Simulation summary

With RPBE, we obtain for θ-CuAl2 (101)[010] STGB containing P substituted for Al (solute coverage 1.08 atoms/nm²) (remark: not checked against measurements; a lower structure of the clean boundary exists) an E_seg at the most stable site vs. the same site type in bulk CuAl2 (negative if bound) of -0.19 eV.